With HSE06+BSE, we obtain for CdCN2 (R-3m) a n at 589 nm including e–h interaction of 2.150.

With GGA-PBEsol, we obtain for the cobalt platinum nickel silicide CoPt3Ni2Si3 (Imm2) (+1.5% [001] uniaxial strain) a volume of 13.2 A^3/atom.